reaction CoCl2* + H* → CoCl* + HCl* on Co/Si-terminated CoSi(100) precovered with 15.4 H per nm², 1.17 nm² cell; r2SCAN+rVV10//rev-vdW-DF2 (remark: the same calculation in rev-vdW-DF2 missed its lab check on clean surfaces' barriers; the energy of spin polarization is rev-vdW-DF2's; no saddle, and the path may rise further; the slab's lower magnetic state isn't used); E_a along the proposed path (from separately adsorbed reactants) 1.68 eV